Computed values

When a missing N atom near the SiO2-on-Si3N4 interface (at a depth of 0.7 Å in amorphous Si3N4 from interface 1, 3-fold coordinated by Si) is calculated with HSE (remark: one site in one model; the defect moves or rebonds away from this site; this method missed its lab check), the trap energy ET − EV for the +1/-1 transition, with respect to the a-Si3N4 valence band is 3.11 eV, the separation between the amorphous Si3N4 conduction-band edge and the +1/-1 trap level, EC − Et is 1.33 eV, the trap energy ET − EV for the +1/-1 transition, with respect to the a-SiO2 valence band is 5.53 eV and the separation between the amorphous SiO2 conduction-band edge and the +1/-1 trap level, EC − Et is 1.94 eV.